Calculated properties

Formula	Symmetry	System	Theory	Remark	Result
amorphous In-Zn oxide (In:Zn = 1:5)	-	O atom (bonded to 4 Zn; 3.28 Å from the defect) at an O vacancy holding one H (charge +1; as H on metal; the missing O was bonded to 1 In and 4 Zn; nearest metals Zn at 1.8 Å, Zn at 2.2 Å, In at 2.2 Å, Zn at 2.6 Å and Zn at 2.7 Å)	LAK on r²SCAN geometries	such values missed their lab check; a learned potential made the glass	quadrupole coupling C_Q of ¹⁷O -2.31 MHz
wet chemical oxidation of the Si-Si bond of Si(SiH3)2(OH)-SiH3 (Si cluster model) with aqueous H2O2	-	1 further explicit water, etchant at 1 mol/L, multistep oxidation	ωB97M-V/SMD//B3LYP-D4	this method missed its lab check	gas-phase electronic part of the Gibbs energy barrier at 25 °C 74.5 kJ/mol; continuum solvation part of the Gibbs energy barrier at 25 °C -6.4 kJ/mol; zero-point part of the Gibbs energy barrier at 25 °C 0.8 kJ/mol; thermal enthalpy part of the Gibbs energy barrier at 25 °C -4.4 kJ/mol; entropic (-TΔS) part of the Gibbs energy barrier at 25 °C 58.6 kJ/mol
the gas-phase dissociative electron attachment e⁻ + GaH2Ph → GaHPh + H⁻	-	-	B2GP-PLYP-D3(BJ)//ωB97X-D3(BJ)	not checked against measurements	thermochemical threshold energy at 0 K 2.88 eV
near-interface O vacancy in Si4O5N2/Si(001)	-	4.7 Å deep in the a-Si4O5N2 layer measured from interface 1, bonded to 2 Si	HSE06 hybrid DFT	one site in one model	net spin moment (charge state 0) 0.00 μB; shortest distance across the vacancy, Si-Si (charge state 0) 2.83 Å
a-In–Ga–Zn–O with cation ratio In:Ga:Zn = 1:1:4	-	O atom (neighbours Ga at 1.85 Å (which has 4 O), Zn at 2.01 Å (4 O), Zn at 2.01 Å (5 O), Zn at 2.03 Å (4 O)), pristine, quenched model 4, 1 eV broadening, energies calibrated against the measured ZnO peak	r²SCAN with a full core hole	not checked against measurements; a learned potential made the glass	peak cross-section of the O K-edge absorption (1st of 2 peaks) 1.09 Mb; peak cross-section of the O K-edge absorption (2nd of 2 peaks) 1.07 Mb
interstitial H in amorphous In-Ga-Zn oxide (In:Ga:Zn = 2:1:3)	-	162-atom sample no. 4	DD-PBE0 + transition-state theory with r²SCAN prefactors	a learned potential made the glass; the activation energy is too high, to judge by measurements; the highest saddle's energy is only estimated	log10 of the defect's diffusivity in cm²/s (charge +1, at 100 °C) -18.0; log10 of the defect's diffusivity in cm²/s (charge +1, at 200 °C) -14.4; log10 of the defect's diffusivity in cm²/s (charge +1, at 300 °C) -12.1; log10 of the defect's diffusivity in cm²/s (charge +1, at 400 °C) -10.6
glassy SiO2	-	one He atom, lowest-energy solute site in one amorphous cell, centred 3.23 Å from the nearest atom of the solute-free host, minimum solute–host separation r(He–O) = 3.23 Å	PBE0-D3(BJ) on r²SCAN+rVV10 geometries	not checked against measurements; a learned potential made the glass	solution energy (from the free gas, negative if bound) -0.05 eV
F⁻ coordination to aqueous [FeF3(H2O)3] forming [FeF4(H2O)2]⁻ with loss of H2O	-	-	LC-ωPBE-D3(BJ)/SMD//B3LYP-D4 with no outer waters	the same calculation in ωB97M-V/SMD missed its lab check; the method's mean absolute error on like measurements is 8.8 log units	log10 of the binding constant at 25 °C 15.0
baddeleyite-type hafnium oxide	-	Ni in an interstitial position, charge -1, spin 1/2, about C1 symmetry, nucleus: Hf with 7 O at 2.04 to 2.29 Å, 4.24 Å from the atom with the most spin	DD-PBE0 on HSE06 geometries	hardly checked against measurements for such a metal; this charge is never the stable one; the orbital term is left out, and may be large; the isotropic part lacks core polarization	isotropic ¹⁷⁷Hf hyperfine coupling a 43.5 MHz; axial ¹⁷⁷Hf hyperfine coupling b (A∥ = a + 2b) 1.13 MHz
H12Si108 model of a-Si:H with 10% H	-	one CO2 molecule, lowest-energy solute site in one amorphous cell, centred 2.36 Å from the nearest atom of the solute-free host, minimum solute–host separation r(O–H) = 2.32 Å	rev-vdW-DF2 on r²SCAN+rVV10 geometries	not checked against measurements; a learned potential made the glass; for the intact gas, which may also react with the glass	solution energy (from the free gas, negative if bound) -0.21 eV
otherwise hydrogen-covered silicon (001)-(2×1) surface with SB steps in the nonrebonded configuration	-	reaction AsH2* + H* → AsH* + H2(g) (elimination from an adsorbed fragment; the group's H leaves with the other site's H, and its As atom bonds to that site) at two neighbouring atoms of a step's edge (Si-AsH2 and Si-H), periodic surface cell, 4.73 nm²	RPBE//r²SCAN+rVV10	not checked against measurements	reaction energy (to the separated products) 0.68 eV; reaction energy (to the adsorbed products, before desorption) 0.71 eV; desorption energy of the gaseous product -0.03 eV
a-In–Ga–Zn–O with cation ratio In:Ga:Zn = 1:2:1	-	Ga atom (neighbours O at 1.82, 1.85, 1.88 and 1.91 Å; nearest metal Ga at 2.74 Å), defect-free quenched configuration #1	LAK ΔSCF on r²SCAN geometries	not checked against measurements; a learned potential made the glass	core-level Ga 2p binding-energy shift (relative to its element's mean in the defect-free film) 0.08 eV
non-crystalline In-Zn oxide of metal composition In:Zn = 1:3	-	Zn atom (bonded to 3 O; to 4 O without the defect; 2.29 Å from the defect) at an O vacancy (charge 0; the missing O was bonded to 4 Zn; nearest metals Zn at 1.5 Å, Zn at 1.9 Å, Zn at 2.2 Å, Zn at 2.3 Å and Zn at 3.3 Å)	r2SCAN meta-GGA	such values missed their lab check; a learned potential made the glass; includes a lasting rearrangement of the glass	quadrupole coupling C_Q of ⁶⁷Zn 45.7 MHz; field-gradient asymmetry η 0.10
gaseous HfCpBr2⁺	-	singlet, cation of: dibromo(cyclopentadienyl)hafnium	ωB97X-D3(BJ)	-	zero-point energy 2.364 eV
the aqueous reaction HF + SiH(GeH3)3 → SiF(GeH3)3 + H2	-	undissociated molecules at 1 mol/L in pure water, no explicit solvent	PBE0-D3(BJ)/SMD//B3LYP-D4	checked against only a few measurements; the continuum hydrates HF too weakly	Gibbs energy of reaction at 25 °C -61.1 kJ/mol
Zn6Mo	Fm-3m, #225	-	rev-vdW-DF2	not checked against measurements	harmonic enthalpy of formation at 298 K -0.025 eV/atom